Simulation summary

bare Pt(111), reaction Ru(tmm)(CO)3 → Ru(tmm)(CO)2* + CO* (Ru(tmm)(CO)3 = tricarbonyl(trimethylenemethane)ruthenium) at a full inhibitor layer of acetic acid (bound by AcOH → C2H3O2* + ½ H2; 7.2 per nm²), less one molecule per cell,, 1.67 nm² cell | r2SCAN+rVV10 (remark: not checked against measurements; a higher saddle may lie on the way; a surface atom is drawn up, over an unknown barrier; from a constrained structure, not a true saddle; includes a rearrangement of the surface; the inhibitors move aside, over an unknown barrier; the top is only an upper limit; the top may be a constrained point on the way into the layer) | apparent activation energy relative to the separated reactants 2.25 eV | ΔE‡ shift of the TS level by the inhibitor (inhibited − uninhibited, best site on each) 5.95 eV
hydroxylated m-HfO2(-111) (2.3 terminal OH/nm², 2.3 bridging OH/nm²), reaction O-[C3H9Si]* + Hf(NMe2)4 → O-Hf(NMe2)3* + [C3H9Si]NMe2 (Hf(NMe2)4 = tetrakis(dimethylamido)hafnium) at a full inhibitor layer of (dimethylamino)trimethylsilane (bound by SiMe3(NMe2) + H* → SiC3H9* + C2H7N; 3.1 per nm²), 1.31 nm² supercell | rev-vdW-DF2//r2SCAN+rVV10 (remark: not checked against measurements; from a constrained structure, not a true saddle) | apparent activation energy relative to the separated reactants 3.07 eV | activation barrier from the adsorbed state 3.65 eV
clean TiN(100) surface, reaction ZrCl4 → ZrCl3* + Cl* at a full inhibitor layer of aniline (bound by aniline → C6H6N* + ½ H2; 4.5 per nm²), 1.78 nm² supercell | r2SCAN+rVV10 (remark: not checked against measurements; other bonds change too; the inhibitors move aside, over an unknown barrier; the top may be a constrained point on the way into the layer) | apparent activation energy relative to the separated reactants 1.14 eV | ΔE‡ shift of the TS level by the inhibitor (inhibited − uninhibited, best site on each) 3.51 eV
amorphous Si3N4 with 4.3 NH2 and 4.3 NH per nm², tricarbonyl(trimethylenemethane)ruthenium adsorbed on a full inhibitor layer of phenol (bound by phenol → C6H5O* + H*; 1.7 per nm²), 1.16 nm² cell | transition-state theory on rev-vdW-DF2//r2SCAN+rVV10 (remark: not checked against measurements; one patch of a glass that a learned potential made; the slab has a lower form; with estimated vibrations) | Arrhenius activation energy for molecular desorption (250 °C) 0.53 eV | log10 of the molecular desorption rate constant in s⁻¹ at 150 °C 11.2 | log10 of the molecular desorption rate constant in s⁻¹ at 250 °C 12.5
0.50 ML O/W(110) in the (2×1) phase (3-fold hollow sites), reaction Hf(NMe2)4 → C8H23HfN4* + H* (by C-H scission, on the surface's metal atoms; Hf(NMe2)4 = tetrakis(dimethylamido)hafnium) at a full inhibitor layer of butanethiol (bound by BuSH → C4H9S* + ½ H2; 5.3 per nm²), surface cell area 1.70 nm², p = 10 Pa | transition-state theory on optB88-vdW//r2SCAN+rVV10 (remark: not checked against measurements; from a constrained structure, not a true saddle; with estimated vibrations) | E_a(from adsorbed state, 250 °C) in the Arrhenius rate law 3.96 eV | log10 k_fwd (k_fwd in s⁻¹, adsorbed reactant) at 250 °C -30.0 | log10 of the reactive sticking coefficient at 250 °C -42.2
bare Mo(110) slab, reaction [CHO2]* + Mo(CO)6 → [CHO2]Mo(CO)5* + CO at a full inhibitor layer of HCOOH (bound by HCOOH → CHO2* + ½ H2; 7.2 per nm²), less one molecule per cell,, surface cell area 1.54 nm², p = 10 Pa | transition-state theory on optB88-vdW//r2SCAN+rVV10 (remark: not checked against measurements; with estimated vibrations) | log10 k_des (k_des in s⁻¹) for the gaseous product at 250 °C 3.0 | log10 of the reactive sticking coefficient at 250 °C -14.8
bare Ru(0001) slab, reaction [C4H9S]* + TiBr4 → Br* + [C4H9S]TiBr3 at a full inhibitor layer of butanethiol (bound by BuSH → C4H9S* + ½ H2; 5.7 per nm²), less one molecule per cell,, surface cell area 1.57 nm², p = 10 Pa | transition-state theory on r2SCAN+rVV10 (remark: not checked against measurements; from a constrained structure, not a true saddle; the adsorbed precursor is ionized, so this holds only at about one per cell; the products lie above the transition state; the top may be a constrained point on the way into the layer; with estimated vibrations) | E_a(from adsorbed state, 400 °C) in the Arrhenius rate law 0.76 eV | log10(A / s⁻¹) for the reaction from the adsorbed state at 400 °C 12.8 | log10 k_fwd (k_fwd in s⁻¹, adsorbed reactant) at 400 °C 7.1
bare Cu(111) slab, reaction Ru(EtCp)2 → Ru(EtCp)* + EtCp* (Ru(EtCp)2 = bis(ethylcyclopentadienyl)ruthenium) at a full inhibitor layer of butanoic acid (bound by nPrCOOH → C4H7O2* + ½ H2; 6.1 per nm²), less one molecule per cell,, 1.48 nm² supercell | rev-vdW-DF2//r2SCAN+rVV10 (remark: not checked against measurements; a surface atom is drawn up, over an unknown barrier; from a constrained structure, not a true saddle; the inhibitors move aside, over an unknown barrier) | apparent activation energy relative to the separated reactants 4.22 eV | activation barrier from the adsorbed state 4.69 eV